Ca₂Sn₂SeS₃ (space group I4/mmm) was studied in B3PW91, where its mixing enthalpy with respect to P4/mmm CaSnS₂ and P4/mmm CaSnSe₂ equals 3.990 meV/atom.